Crystal  Symmetry  Case  Functional  Remark  Result
BaMgHg2Al2 intermetallic  #164  -  PET-MAD-S 1.6 (machine-learned potential)  -  formation energy per atom -0.3 eV per atom
V2Fe intermetallic  #69  -  r²SCAN+rVV10  doubtful  magnetization M 0.3 μ_B/atom
Cs4Sn3PbSb4  P3m1  -2.4% biaxial strain in the (10-10) plane  SevenNet-0 (machine-learned potential)  -  mean atomic volume 42 Å3/atom
gallium aluminum antimonide (Ga3Al4Sb7)  #160  -  DFT-LDA  -  hole effective mass m_h* harmonically averaged over directions 0.088 m0